B2 IrAl (space group Pm-3m) / DFT-PBEsol / V/N: 13.3 Å³/atom